First-principles data

At the r²SCAN level, the (110) surface plane of Ag2BeGeS4 (I-4) (outermost layer half a layer of AgBe, subsurface S, from the bulk band edges) shows an ionization energy of 5.98 eV.
According to r2SCAN+rVV10, the (001) surface plane of In3SbS6 (P21/m) (outermost layer S, subsurface In, S and In, from the bulk band edges) has an ionization energy of 6.51 eV.
At the r2SCAN+rVV10 level, the (010) surface plane of InGaAlSb3 (Imm2) (outermost layer InGaAlSb3, subsurface InGaAlSb3, from the bulk band edges) shows an ionization energy of 4.76 eV.
At the r²SCAN level, the (40-1) surface plane of NiCr2Se4 (C2/m) (outermost layer half a layer of Ni, subsurface Se, from the bulk band edges) shows an ionization energy of 5.13 eV.
At the HSE level, the (100) surface plane of BaGa2O3S (Imm2) (outermost layer Ga2S, subsurface 2 O, from the bulk band edges) shows an ionization energy of 7.24 eV.
At the r2SCAN+rVV10 level, the (30-1) surface plane of HgCdSe2 (Cm) (outermost layer HgCdSe2, subsurface HgCdSe2, from the bulk band edges) shows an ionization energy of 5.72 eV.
According to HSE, the (001) surface plane of Sr3Fe2WO9 (C2/m) (outermost layer half a layer of Fe2O2, subsurface O, from the bulk band edges) has an ionization energy of 5.75 eV.
According to r2SCAN+rVV10, the (31-2) surface plane of AsSe2 (C2/m) (outermost layer Se, subsurface Se and Se, from the bulk band edges) has an ionization energy of 4.95 eV.